Computed values

Task: estimate the DFT-HSE06 result for Ga on As's site next to Zn on Ga's site in zinc-blende GaAs (space group F-43m) (charge 0, spin 1/2, about Cs symmetry, nucleus: As with 4 Ga at 2.45 to 2.46 Å, 4.02 Å from the atom with the most spin, mean of 2 alike) (remark: probably depends on the cell's size; the isotropic part lacks core polarization; in a test radical the isotropic part was over 25% off the all-electron value).
Answer: ⁷⁵As isotropic hfcc 30.4 MHz and b(⁷⁵As) (anisotropic hf term, A∥ = a + 2b) 24.1 MHz

Task: estimate the RPBE on rescaled r2SCAN geometries result for Cl trapped at a vacancy of C in W2C (space group P-31m) (the lowest of the inequivalent C sites, Cl next to 6 W and 7 C, including the vacancy's formation, Cl taken from HCl with release of H2, removed C referred to the pure element) (remark: not checked against measurements).
Answer: solution energy without ZPE correction 5.91 eV and E<sub>sol</sub> incl. r2SCAN ZPE 5.92 eV

Task: estimate the optB88-vdW//rev-vdW-DF2 result for the reaction RuCl4* → RuCl3* + Cl* on Al-terminated RuAl(100) precovered with 16.7 H per nm² (1.07 nm² cell) (remark: the same calculation in rev-vdW-DF2 missed its lab check on clean surfaces' barriers; the layer rearranges into a higher form than its reference, and a lower one may exist; it may split as it lands).
Answer: activation energy (E<sub>a</sub>) relative to the adsorbed reactant state 0.70 eV

Task: estimate the HSE06 on r2SCAN geometries result for an O atom (bonded to 3 Ga at 1.85 to 1.94 Å) in a-In-Ga-O (cation ratio In:Ga = 1:2) (defect-free, quenched sample 6) (remark: such values missed their lab check; a learned potential made the glass).
Answer: electric quadrupole coupling constant C_Q of the O-17 nucleus 4.48 MHz